First-principles data

compound; symmetry; system; theory; result
monoclinic ordered Ge0.25Si0.75O2; C2/m; under biaxial strain of +2.25% in the (010) plane; PET-MAD-S 1.6 (machine-learned potential); "energy relative to the unstrained cell 11.27 meV/atom; mean in-plane stress, positive in tension 9.209 GPa"
ScAl2N3; P3m1; +1% biaxial strain in the (0001) plane; PET-OMat-S (machine-learned potential); "energy relative to the unstrained cell 2.680 meV/atom; mean in-plane stress, positive in tension 3.507 GPa"
monoclinic CaZrCo4Si4; C2/m; -2.25% strain along [010], no Poisson relaxation; PET-OMat-S (machine-learned potential); "energy relative to the unstrained cell 5.820 meV/atom; uniaxial stress, positive in tension -5.911 GPa"
4H-SiC; P63mc; -2% strain applied along the [0001] axis; MEAM (force field); "energy relative to the unstrained cell 7.522 meV/atom; uniaxial stress, positive in tension -11.63 GPa"